First-principles data

Q: What does r²SCAN give for BaAg₂TiF₈ (P2/m)?
A: The static permittivity is 10.2.

Q: What does r²SCAN give for Sr₄B₂O₆BrCl (P3m1)?
A: The static permittivity is 8.7.

Task: estimate the r²SCAN result for rubidium hexafluorotantalate (Fm3̄m) (under uniaxial strain of +3% in the [111] direction).
Answer: static permittivity 3.4

Task: estimate the r²SCAN result for strontium titanate (R3̄).
Answer: static permittivity 16.6
In experiments on SrTiO3 (cubic, Pm-3m), the static permittivity is 310.

Task: estimate the GGA-PBEsol result for Mg₄Si₃GeN₈ (P1) (under uniaxial strain of +1.2% in the [010] direction).
Answer: static permittivity 9.0

Task: estimate the r²SCAN result for InAl3Sb4 (Pmm2) (+0.8% uniaxial strain along [100]).
Answer: static permittivity 12.7

Task: estimate the r²SCAN result for K2MgGeO4 (I-4).
Answer: static permittivity 8.2

Q: What does r²SCAN+D3(BJ) give for Mg₂CdHgS₂Se₂ (Pmm2) (+3% (010) biaxial strain)?
A: The static permittivity is 10.4.

Task: estimate the GGA-PBEsol result for GaAlInB₂N₅ (Cm) (under biaxial strain of -2.4% in the (001) plane, other dimensions fixed).
Answer: static permittivity 11.9

Task: estimate the GGA-PBEsol result for KPdO₆Br (P312).
Answer: static permittivity 8.7

Q: What does r²SCAN give for Cd2GeSe4 (I-42m) (+1.6% biaxial strain in the (001) plane)?
A: The static permittivity is 9.7.

Task: estimate the r²SCAN result for Sn2Zn2Se3Te (C2) (remark: doubtful: it relaxed to a cell whose proportions differ from the given one's by over 8%).
Answer: static permittivity 17.8

Q: What does GGA-PBEsol give for calcium zinc oxysulfide (P6₃mc) (+1.5% uniaxial deformation along [112̄0], cell otherwise fixed)?
A: The static permittivity is 11.4.

Q: What does r²SCAN give for PbAsO₂I (Cmcm) (remark: doubtful: two programs disagree under PBEsol)?
A: The static permittivity is 40.3.

Q: What does GGA-PBEsol give for Sc₂InAlN₄ (P2/m)?
A: The static permittivity is 50.7.

Q: What does r²SCAN give for KRbPdH₂ (Cmcm)?
A: The static permittivity is 9.0.